Simulation summary

* Ti$_2$CAs in #160: SevenNet-0 (machine-learned potential) bulk modulus B 155 GPa
* tetragonal Ni2PdIrSi2 in P4mm, tetragonal: SevenNet-l3i5 (machine-learned potential) bulk modulus B 251 GPa
* calcium rhodium zinc boride (CaRh$_2$Zn$_2$B) in #123: DFT (PBEsol) bulk modulus B 127 GPa
* InAlS2 in Pnma: DFT (PBEsol) bulk modulus B 23 GPa
* Sr$_2$MgAu intermetallic in #160: DFT (PBEsol) bulk modulus B 21 GPa
* Rh4NiIrAl6 in I4/mmm: DFT (PBEsol) bulk modulus B 210 GPa
* KIrS2 in R3m: PET-OMAD-S+D3(BJ) (machine-learned potential) bulk modulus B 83 GPa
* Sc$_2$IrNi$_3$ intermetallic in #166: HSE06 hybrid DFT bulk modulus B 172 GPa
* sodium gold telluride (NaAuTe) in #216: optB88-vdW bulk modulus B 51 GPa
* lanthanum tungsten fluoride (LaWF$_6$) in #225: DFT (PBEsol) bulk modulus B 80 GPa
* V4GaSiN2 in P-6m2: PET-OMat-S (machine-learned potential) bulk modulus B 181 GPa
* Cd4HgSe5 in R3m: MACE-MPA-0+D3(BJ) (machine-learned potential) bulk modulus B 44 GPa
* Al$_4$As$_3$Bi in #38: r2SCAN meta-GGA bulk modulus B 65 GPa
* scandium hafnium niobium germanide (Sc$_2$HfNbGe$_2$) in #115: DFT (PBEsol) bulk modulus B 111 GPa
* RbMoSeO$_6$ in #149: MACE-MPA-0 (machine-learned potential) bulk modulus B 40 GPa
* Zr$_4$TaAl intermetallic in #38: DFT (PBEsol) bulk modulus B 116 GPa